DFT results

Calculations on the ligand transfer F* + SiF2Cl2 → Cl* + SiF3Cl, which hands Cl to a top Si atom (originally bonded to 3 O and 1 F) on α-cristobalite SiO2(101) slab with a surface concentration of 4.9 F atoms per nm² (1.63 nm² cell) with RPBE//r²SCAN+rVV10 (remark: not checked against measurements) yield an adsorption energy before reaction (negative if bound) of 0.19 eV, a reaction energy (from the separated reactants to the separated products) of 0.05 eV, a reaction energy (from the separated reactants to the adsorbed products, before desorption) of 0.19 eV and a desorption energy of the gaseous product of -0.14 eV.